Calculated properties

Formula	Symmetry	System	Theory	Remark	50% accumulation frequency of the lattice thermal conductivity [THz]	MFP at the 50% point of the phonon thermal conductivity accumulation function [nm]
wurtzite GaN	P63mc	Sb on Ga's site, charge +2, no free-carrier scattering, 1e20 defects/cm³, 300 K, relaxation-time approximation	PBEsol (partly with r²SCAN force constants) + T-matrix and Boltzmann transport	the same calculation in r2SCAN missed its lab check on dopants that give free carriers; the defect's scattering is probably a little low	2.2	670